DFT results

Compound, System, Method, Remark, Result
hydrogen-terminated germanium (111) with one Ge-H bond per top-layer atom, "etch step (*Ge)GeHCl2 + H2O(g) → *GeH + GeHCl2(OH)(g) (H2O breaking the last Ge-Ge back bond), periodic slab with a lateral area of 1.25 nm²", rev-vdW-DF2//r2SCAN+rVV10, r2SCAN+rVV10 missed its lab check on barriers, "forward barrier from the adsorbed state 1.75 eV; E(TS) − E(separated reactants) 1.51 eV; backward activation energy E_a,b (adsorbed products as reference) 1.21 eV"
pristine GaP(110) surface, "etch step (*F)(*PH)GaF2 → the surface without it + GaF3(g) (GaF3 leaving; once the site has reacted with 3 HF), lateral cell area of 1.25 nm²", ωB97M-V//r2SCAN+rVV10, not checked against measurements; it's only for a move to another site; the saddle may be that of another motion, activation energy 0.68 eV; transition-state energy relative to the adsorbed products 0.63 eV; overall barrier including desorption (largest rise from any state to a later one) 2.10 eV
hydrogenated a-SiC containing 42 atom % H (Si40C44H60 supercell), "reaction Si-CH3 + HBr → Si-Br + CH4 of one molecule with one Si-CH3 bond, for the bond with the lowest-energy transition state found", r2SCAN on r2SCAN+rVV10 geometries, "barely checked against measurements; the glass is a bond-switching model; probably about 0.2 eV too low, to judge by coupled cluster on molecules; a higher saddle may lie on the way", activation barrier ΔE‡ referenced to the molecule's most stable precursor state at the bond 0.70 eV
α-cristobalite SiO2(101) with 4.9 single silanols per nm², "reaction O-H* + SiH3(NsBu2) → O-SiH2(NsBu2)* + H2 (first ligand exchange; NsBu2 = di-sec-butylamido), 1.63 nm² cell", HSE06-D3(BJ)//r2SCAN+rVV10, r2SCAN+rVV10 missed its lab check on barriers, forward barrier from the adsorbed state 1.56 eV; ΔE‡ relative to separated reactants 0.76 eV; reverse energy barrier from the product state before desorption 2.30 eV; overall energy barrier including desorption (largest rise from any state to a subsequent one) 1.56 eV
otherwise clean (110)-oriented InSb surface, "reaction C2H5* + H* → C2H6(g) (recombinative desorption) at two bonded surface atoms (In-C2H5 and Sb-H), 1.80 nm² slab cell", RPBE//r2SCAN+rVV10, r2SCAN+rVV10 missed its lab check on barriers, "activation energy 1.23 eV; energy barrier of the reverse surface reaction, from adsorbed products 2.25 eV"
hydrogen-passivated Si(100)-2×1 surface with one hydrogen atom on each dimer atom, "etch step Br2(g) → Br (held as an anion, near the surface but with no covalent bond to it) + Br (on a further Si and its neighbour Si), with the surface's Si-Si parted (the first reaction of Br2 near the Si-Si dimer bond of (*Si)2(*SiH)SiBr), periodic slab with a lateral area of 1.18 nm²", HSE06-D3(BJ)//r2SCAN+rVV10 with a ωB97M-V cluster correction, r2SCAN+rVV10 missed its lab check on barriers; another bond may react more easily, "forward barrier from the adsorbed state 0.76 eV; E(TS) − E(separated reactants) 0.49 eV; backward activation energy E_a,b 0.38 eV; overall E_a (max. rise from any state to a later state) 0.76 eV"
amorphous InGaZnO4 surface with an OH density of 6.9 nm⁻², "reaction O-BCl2* + H2O → O-BCl(OH)* + HCl (co-reactant's ligand exchange; following O-H* + BCl3 → O-BCl2* + HCl; the grafted B is bonded to one O and one OH of the surface), 1.16 nm² slab cell", HSE06-D3(BJ)//r2SCAN+rVV10, r2SCAN+rVV10 missed its lab check on barriers; one patch of a glass that a learned potential made; the barrier may be largely the molecule's release from another site; the saddle covers only part of the step; the saddle may be that of another motion; the starting surface has a lower form, "forward barrier, highest climb from a minimum to a saddle point 0.59 eV; apparent activation energy (TS relative to the separated reactants) -0.40 eV"
diamond(001)-2×1 with H on all other surface sites, "reaction B(CH3)3(g) → B(CH3)2* + CH3* (dissociative adsorption) at the two atoms of one dimer (bare C and bare C), 1.01 nm² slab cell", ωB97M-V//r2SCAN+rVV10, r2SCAN+rVV10 missed its lab check on barriers, E_a (relative to the adsorbed state) 0.66 eV; apparent activation energy (TS relative to the separated reactants) 0.19 eV; ΔE‡_rev 2.77 eV; energetic span of the reaction path (largest rise from any state to a later one) 0.66 eV
β-Si3N4(0001) functionalized with 6.0 NH2 and 6.0 NH per square nanometer, "reaction N-SiH2(NEt2)* + N2H4 → N-SiH2(NHNH2)* + HNEt2 (co-reactant's ligand exchange; following N-H* + SiH2(NEt2)2 → N-SiH2(NEt2)* + HNEt2; the grafted Si is bonded to one NH of the surface), periodic cell with a 1.50 nm² cross section", HSE06-D3(BJ)//r2SCAN+rVV10 with a ωB97M-V cluster correction, r2SCAN+rVV10 missed its lab check on barriers, forward barrier from the adsorbed state 1.59 eV; ΔE‡ relative to separated reactants 1.17 eV; reverse energy barrier from the product state before desorption 1.48 eV; overall energy barrier including desorption (largest rise from any state to a subsequent one) 1.59 eV
"clean Si0.5Ge0.5(001)-2×1, strained to the lattice of Si (−2.0%)", "reaction Si2H6(g) → Si2H5* + H* (dissociative adsorption; Si2H5 goes to the Ge atom and H to the Si atom) at the two atoms of one dimer (bare Si and bare Ge), 2.36 nm² cell", HSE06-D3(BJ)//r2SCAN+rVV10, r2SCAN+rVV10 missed its lab check on barriers; one random arrangement of the alloy, E_a (relative to the adsorbed state) 0.30 eV; apparent activation energy (TS relative to the separated reactants) -0.49 eV; ΔE‡_rev 1.84 eV; energetic span of the reaction path (largest rise from any state to a later one) 0.30 eV
"amorphous-phase Al2O3, θ(F) = 7.2 nm⁻²", "ligand transfer F* + Al(C2H5)3 → C2H5* + AlF(C2H5)2, which hands C2H5 to a top Al atom (originally bonded to 2 O and 2 F), lateral cell area of 1.11 nm²", rev-vdW-DF2//r2SCAN+rVV10, "r2SCAN+rVV10 missed its lab check on barriers; a higher saddle may lie on the way; one patch of a glass that a learned potential made; the surface is metastable, as it has a lower form", "activation energy E_a, referenced to the adsorbed state 0.65 eV; energy of the transition state relative to the isolated reactants -0.98 eV; transition-state energy relative to the adsorbed products 0.19 eV"